In2Al4P5Sb [P3m1], neutral Al vacancy (site 4 of 4), 36-atom cell, from the pure elements; MACE-MPA-0 (machine-learned potential); formation energy 3.64 eV
Tl$_{2}$SrO$_{2}$ [R$\bar{3}$m, #166]; r²SCAN+D3(BJ); isotropic shear modulus μ (Hill approximation) 19.90 GPa; E$_{VRH}$ 51.09 GPa; elastic constant C$_{11}$ 90.00 GPa; elastic constant C$_{12}$ 39.10 GPa; elastic constant C$_{13}$ 21.49 GPa; elastic constant C$_{33}$ 42.71 GPa